GaAl3N4 [No. 215], -0.75% (111) biaxial strain
functional: r2SCAN-L
total energy per atom referenced to zero strain: 1.752 meV/atom
mean biaxial stress (tension positive): -4.000 GPa

Na2CaHfTe4 [No. 10], -2.4% (001) biaxial strain
functional: GGA-PBEsol
total energy per atom referenced to zero strain: 7.139 meV/atom
mean biaxial stress (tension positive): -1.608 GPa

Pd4PtAg4 [No. 139], uniaxial strain ∥ [001]: +1%
functional: EAM (force field)
total energy per atom referenced to zero strain: 0.329 meV/atom
tension-positive uniaxial stress: 0.694 GPa

IrPtSn4 [No. 123], +1.6% equibiaxial strain in (001), other strain components zero
functional: r²SCAN
total energy per atom referenced to zero strain: 9.243 meV/atom
mean biaxial stress (tension positive): 4.053 GPa

AlSiS [R-3m], +1.5% biaxial strain in the (0001) plane, other dimensions held
functional: r2SCAN+D3(BJ)
total energy per atom referenced to zero strain: 5.017 meV/atom
mean biaxial stress (tension positive): 2.491 GPa

Cd2SSe [No. 115], +4.5% equibiaxial strain in (110), other strain components zero
functional: r²SCAN
total energy per atom referenced to zero strain: 34.74 meV/atom
mean biaxial stress (tension positive): 4.396 GPa

Cd2Zn3S2Te3 [R3m], +2.4% biaxial strain in the (0001) plane
functional: N12
total energy per atom referenced to zero strain: 7.724 meV/atom
mean biaxial stress (tension positive): 2.091 GPa

MgAl2Se4 [I-42m], +3% biaxial strain in the (001) plane, other dimensions held
functional: TM
total energy per atom referenced to zero strain: 14.46 meV/atom
mean biaxial stress (tension positive): 2.952 GPa

beta-Sn [I41/amd], -1.2% biaxial strain in the (100) plane
functional: PET-OMat-S (machine-learned potential)
total energy per atom referenced to zero strain: 1.292 meV/atom
mean biaxial stress (tension positive): -0.665 GPa

Ra2ZrSnO6 [Fm-3m], +2% biaxial strain in the (001) plane, other dimensions held
functional: GGA-PBEsol
total energy per atom referenced to zero strain: 12.76 meV/atom
mean biaxial stress (tension positive): 6.580 GPa

Cs2NaIrCl6 [No. 225], uniaxial strain ∥ [110]: +0.8%
functional: PET-OMAD-S (machine-learned potential)
total energy per atom referenced to zero strain: 0.171 meV/atom
tension-positive uniaxial stress: 0.249 GPa

Cr3Si [Fm-3m], +1.6% uniaxial strain along [001]
functional: SevenNet-0 (machine-learned potential)
total energy per atom referenced to zero strain: 0.900 meV/atom
tension-positive uniaxial stress: 1.571 GPa

wurtzite-derived ZnSiN2, -0.5% (001) biaxial strain
functional: r2SCAN+D3(BJ)
total energy per atom referenced to zero strain: 0.784 meV/atom
mean biaxial stress (tension positive): -2.491 GPa

Cd4Co [No. 87], +2.25% equibiaxial strain in (001), other strain components zero
functional: PET-OMat-S (machine-learned potential)
total energy per atom referenced to zero strain: 4.224 meV/atom
mean biaxial stress (tension positive): 0.995 GPa

Ga4Al3P3Sb4 [No. 160], under +4.5% shear between [0001] and [1-100]
functional: GGA-PBEsol
total energy per atom referenced to zero strain: 5.031 meV/atom
shear stress σ_s: 1.449 GPa

In4Al2P3Sb3 [No. 156], uniaxial strain ∥ [11-20]: -1.6%
functional: r²SCAN
total energy per atom referenced to zero strain: 1.615 meV/atom
tension-positive uniaxial stress: -1.249 GPa

Sr2CAs2ClBr [No. 8], uniaxial strain ∥ [010]: -1.5%
functional: WC
total energy per atom referenced to zero strain: 0.456 meV/atom
tension-positive uniaxial stress: -0.297 GPa

NaYRuH6 [No. 216], -1.6% (111) biaxial strain
functional: GGA-PBEsol
total energy per atom referenced to zero strain: 2.313 meV/atom
mean biaxial stress (tension positive): -2.558 GPa

monoclinic GaTe [No. 12], uniaxial strain ∥ [010]: +1.5%
functional: rVV10
total energy per atom referenced to zero strain: 1.134 meV/atom
tension-positive uniaxial stress: 0.763 GPa

monoclinic Ba2BiTaO6, +2% (100) biaxial strain
functional: DFT-LDA
total energy per atom referenced to zero strain: 11.21 meV/atom
mean biaxial stress (tension positive): 5.666 GPa

Al3N2P [P3m1], +3% shear strain between [0001] and [11-20]
functional: HISS
total energy per atom referenced to zero strain: 2.728 meV/atom
shear stress σ_s: 2.228 GPa

MgGaTlSe2Te2 [C2], +4.5% shear strain between [001] and [010]
functional: GGA-PBEsol
total energy per atom referenced to zero strain: 3.400 meV/atom
shear stress σ_s: 0.816 GPa

FrRbAg2Te2 [No. 164], under +2.25% shear between [11-20] and [1-100]
functional: r²SCAN
total energy per atom referenced to zero strain: 1.001 meV/atom
shear stress σ_s: 0.388 GPa

Cu2CrS4 [No. 111], +2% (001) biaxial strain
functional: DFT-LDA
total energy per atom referenced to zero strain: 5.948 meV/atom
mean biaxial stress (tension positive): 2.703 GPa

FePtNi10 [No. 12], uniaxial strain ∥ [010]: -2.4%
functional: SevenNet-0 (machine-learned potential)
total energy per atom referenced to zero strain: 2.024 meV/atom
tension-positive uniaxial stress: -2.266 GPa

Pb6S5 [No. 12], -1% (001) biaxial strain
functional: HISS
total energy per atom referenced to zero strain: 0.916 meV/atom
mean biaxial stress (tension positive): -0.530 GPa

Cs4Sn3PbSb4 [No. 156], -2.4% equibiaxial strain in (10-10), other strain components zero
functional: SevenNet-0 (machine-learned potential)
total energy per atom referenced to zero strain: 3.680 meV/atom
mean biaxial stress (tension positive): -0.651 GPa

pyroxene-type BiGaO3, +1.5% equibiaxial strain in (010), other strain components zero
functional: r²SCAN
total energy per atom referenced to zero strain: 3.608 meV/atom
mean biaxial stress (tension positive): 2.681 GPa

Ge2Si [No. 156], -2.25% equibiaxial strain in (0001), other strain components zero
functional: r²SCAN
total energy per atom referenced to zero strain: 15.90 meV/atom
mean biaxial stress (tension positive): -5.281 GPa

CaC2-type SrC2, -3% (001) biaxial strain
functional: PBEsol+D3(BJ)
total energy per atom referenced to zero strain: 14.91 meV/atom
mean biaxial stress (tension positive): -4.727 GPa

InAl2N3 [No. 119], uniaxial strain ∥ [110]: -3%
functional: GGA-PBEsol
total energy per atom referenced to zero strain: 4.748 meV/atom
tension-positive uniaxial stress: -3.937 GPa

Ca2SnTe3 [No. 71], uniaxial strain ∥ [010]: -1%
functional: PET-OMAD-S (machine-learned potential)
total energy per atom referenced to zero strain: 1.067 meV/atom
tension-positive uniaxial stress: -1.106 GPa